Q: What does RPBE on rescaled r²SCAN geometries give for AlSc in Pm$\bar{3}$m (remark: not checked against measurements)?
A: The area-normalized bulk ballistic conductance G$_{bal}$/A along [111] at room temperature is 0.382 ×10¹⁵ S/m².

Q: What does RPBE on rescaled r²SCAN geometries give for Pd2Al3 in P-3m1 (remark: not checked against measurements)?
A: The area-normalized bulk ballistic conductance G$_{bal}$/A along [0001] at room temperature is 0.456 ×10¹⁵ S/m².

Q: What does PBEsol + non-self-consistent spin-orbit coupling on rescaled r²SCAN geometries give for Ta2N in P-3m1 (remark: not checked against measurements)?
A: The area-normalized bulk ballistic conductance G$_{bal}$/A along [10$\bar{1}$0] at room temperature is 0.659 ×10¹⁵ S/m².

Q: What does RPBE on rescaled r²SCAN geometries give for W$_2$N in I4$_1$/amd (remark: not checked against measurements)?
A: The area-normalized bulk ballistic conductance G$_{bal}$/A along [1$\bar{1}$$\bar{1}$] at room temperature is 0.817 ×10¹⁵ S/m².

Q: What does PBEsol on rescaled r²SCAN geometries give for IrAl$_3$ in P6$_3$/mmc (remark: not checked against measurements)?
A: The area-normalized bulk ballistic conductance G$_{bal}$/A along [11$\bar{2}$0] at room temperature is 0.268 ×10¹⁵ S/m².

Task: estimate the PBEsol + non-self-consistent spin-orbit coupling on rescaled r²SCAN geometries result for TaSi$_2$ in P6$_2$22 (remark: not checked against measurements).
Answer: area-normalized bulk ballistic conductance G$_{bal}$/A along [0001] at room temperature 0.337 ×10¹⁵ S/m²

Task: estimate the PBEsol on rescaled r²SCAN geometries result for Ta$_2$Si in I4/mcm (remark: not checked against measurements).
Answer: area-normalized bulk ballistic conductance G$_{bal}$/A along [001] at room temperature 0.501 ×10¹⁵ S/m²

Task: estimate the DFT (r2SCAN) result for Pt$_2$Si in I4/mmm (remark: not checked against measurements).
Answer: area-normalized bulk ballistic conductance G$_{bal}$/A along [100] at room temperature 0.497 ×10¹⁵ S/m²

Q: What does DFT (r2SCAN) give for Re in P6$_3$/mmc (remark: not checked against measurements)?
A: The area-normalized bulk ballistic conductance G$_{bal}$/A along [10$\bar{1}$0] at room temperature is 1.11 ×10¹⁵ S/m².

Task: estimate the DFT (r2SCAN) result for Al$_3$Pt$_2$ in P$\bar{3}$m1 (remark: not checked against measurements).
Answer: area-normalized bulk ballistic conductance G$_{bal}$/A along [01$\bar{1}$$\bar{1}$] at room temperature 0.440 ×10¹⁵ S/m²

Q: What does RPBE on rescaled PBEsol geometries give for Ni in Fm$\bar{3}$m (remark: not checked against measurements)?
A: The area-normalized bulk ballistic conductance G$_{bal}$/A along [10$\bar{1}$] at room temperature is 1.74 ×10¹⁵ S/m².